Computed values

Fe5RhPt2 (I4/mmm) was studied in MACE-MPA-0 (machine-learned potential), where its ΔHf equals -0.11 eV per atom.
CoRuCrO4 (Imma) was studied in DFT-r2SCAN, where its largest local magnetic moment (spin contribution) equals 2.850 μB.